First-principles data

Within DFT (r2SCAN), Ca$_2$Pd$_6$Al (space group Fm-3m) is found to have a lowest principal value of ρ$_e$-ph at 300 K from the r2SCAN functional of 8.71 uOhm cm, a r2SCAN electrical resistivity anisotropy ratio (max/min) of 1.00, a Ziman resistivity ρ$_e$-ph at T = 77 K (r²SCAN) of 1.76 uOhm cm, a temperature coefficient of the phonon-limited resistivity at 300 K in r2SCAN of 0.351 % per K, a r2SCAN Drude scattering time τ at 300 K of 30.7 fs and an unscreened plasma frequency ω$_p$ from the r²SCAN functional of 4.28 eV.
SrSbO$_2$I (space group Cmcm) was studied in r2SCAN+rVV10, where its crystallographic density D$_x$ equals 5.61 g/cm³, its formation energy ΔE$_{cp}$ relative to the most competing phases equals -76 meV atom⁻¹ and its energy of cohesion equals 4.48 eV per atom.